1T-HfSe2 (P-3m1), -0.8% uniaxial strain along [11-20] by r2SCAN+D3(BJ) => E_strain 0.652 meV/atom, longitudinal stress in uniaxial tension (+) or compression (−) -0.993 GPa
Mg6PtGa2 (#189) by PET-OMat-S (machine-learned potential) => bulk modulus B0 54 GPa
HfCl3Br (#31) by rVV10 (remark: without LO-TO splitting) => ω_max(Γ) 376 cm-1
Sr2Pd (#140) by SCAN => density of electronic states g(E) within roughly 0.2 eV on either side of the Fermi level 0.444 states/eV per atom
Sc2Pd2LiAu (#38) by PET-MAD-S 1.6 (machine-learned potential) => atomic volume 17 A^3/atom
CsTbS2 (#194) by SevenNet-l3i5 (machine-learned potential) => atomic volume 30 A^3/atom
ZnBeSe2 (#122) by PBEsol => average electronic part of the relative permittivity 6.708, n∞ (orientational average) 2.590, extraordinary minus ordinary refractive index -0.036
BeZn2Te3 (#156) by PBEsol on HSE06 bands + spin-orbit coupling => isotropically averaged hole mobility (T = 300 K) 252.9 cm² V⁻¹ s⁻¹, hole mobility within the (001) plane at room temperature 319.6 cm² V⁻¹ s⁻¹, hole mobility along the c axis at room temperature 119.6 cm² V⁻¹ s⁻¹